Calculated properties

- YHf2N3 (P-3m1, no. 164): the RPA on the rivals' mixture (on r²SCAN's orbitals) energy above the rivals' mixture by the RPA 17 meV per atom
- Zr3AlC (Pm-3m, no. 221): the RPA on the rivals' mixture (on r²SCAN's orbitals) energy above the rivals' mixture by the RPA 71 meV per atom
- B4As3P (Pmn2_1, no. 31): the RPA on the rivals' mixture (on r²SCAN's orbitals) energy above the rivals' mixture by the RPA -8 meV per atom
- Ag3RhF6 (C2/m): the RPA on the rivals' mixture (on r²SCAN's orbitals) energy above the rivals' mixture by the RPA -41 meV per atom